Calculated properties

When a neutral Ga vacancy (next to 1 Ga and 1 Pd) in Sr3PdGa3 [P-1] (28-atom cell) is calculated with r²SCAN, the mean density of states in a window of roughly ±0.4 eV centred on E_F is 0.662 states/eV per atom.
We ran GGA-PBEsol on a neutral Y-site vacancy (next to 2 B and 4 Se) in Y5BSe4 [I4/m] (periodic cell with 40 atoms) and found that its mean density of states in a window of roughly ±0.4 eV centred on E_F is 0.311 states/eV per atom.
When Ta substituting for Zr in ScZrBi [I4/mmm] (1 in 10) is calculated with GGA-PBEsol, the mean density of states in a window of roughly ±0.4 eV centred on E_F is 0.914 states/eV per atom.
When a Co substitutional on Rh in RhIr3Y2 [R-3m] (substitution level 1/4) is calculated with LDA, the mean density of states in a window of roughly ±0.4 eV centred on E_F is 0.812 states/eV per atom.
When Ti2MnIr2CoAl2 [P-4m2] is calculated with GGA-PBEsol, the mean density of states in a window of roughly ±0.4 eV centred on E_F is 0.505 states/eV per atom, the spin polarization ratio near the Fermi energy is 19.59 % and the largest single-site spin moment (m_max) is 0.296 μ_B.
When a neutral Sn-site vacancy (site 3 of 3) in Sn4CuAg3La2 [P-4m2] (periodic cell with 30 atoms) is calculated with HSE, the mean density of states in a window of roughly ±0.4 eV centred on E_F is 0.341 states/eV per atom.
When a W substitutional on Mo (site 1 of 3) in Al12Mo3Ti [Cm] (substitution level 1/6) is calculated with HSE (remark: doubtful: the average over energy may be far from the value at the Fermi level itself, and can even change the other way), the mean density of states in a window of roughly ±0.4 eV centred on E_F is 0.257 states/eV per atom.
When a neutral Y-site vacancy (site 2 of 2) in MoY3C3 [Cmcm] (periodic cell with 28 atoms) is calculated with r²SCAN, the mean density of states in a window of roughly ±0.4 eV centred on E_F is 0.262 states/eV per atom.
We ran GGA-PBEsol on a neutral Si vacancy (site 1 of 2) in Sn3Ge3Si [P1] (42-atom cell) and found that its mean density of states in a window of roughly ±0.4 eV centred on E_F is 0.184 states/eV per atom.
When an Ag substitutional on Zn in Ga5Zn3 [R-3m] (substitution level 1/12) is calculated with LDA (remark: doubtful), the mean density of states in a window of roughly ±0.4 eV centred on E_F is 0.370 states/eV per atom.
We ran GGA-PBEsol on neutral Hf on the Rh site (8-fold site) in InRh4Hf3 [R-3m] (periodic cell with 32 atoms) and found that its mean density of states in a window of roughly ±0.4 eV centred on E_F is 0.728 states/eV per atom.
We ran LDA on a neutral Ga-site vacancy (next to 4 Al, 6 Ga and 2 Y) in AlGa4Y [Pmma] (periodic cell with 48 atoms) and found that its mean density of states in a window of roughly ±0.4 eV centred on E_F is 0.375 states/eV per atom.